Calculated properties

Within harmonic transition-state theory on RPBE//rev-vdW-DF2, the splitting of surface-bound SiH3Cl into surface-bound SiH3 and Cl on the Ni/Si-terminated (111) face of NiSi already carrying 2.6 PF3 adsorbates per square nanometer (cell cross-section 1.16 nm^2) is found to have a base-10 logarithm of the per-site reverse rate constant in s⁻¹ at 300 °C and unit coverages of -5.2.

Within LAK on r2SCAN geometries, an O atom (bonded to 3 In and 1 Ga; 3.40 Å from the defect) at an O vacancy (charge 0; the missing O was bonded to 2 In and 1 Ga; nearest metals In at 1.8 Å, Ga at 1.8 Å, In at 2.5 Å, Ga at 3.6 Å and Ga at 3.6 Å) in amorphous In-Ga oxide (In:Ga = 1:2) (remark: such values missed their lab check; a learned potential made the glass) is found to have a ¹⁷O quadrupole coupling constant (C_Q) of 1.59 MHz.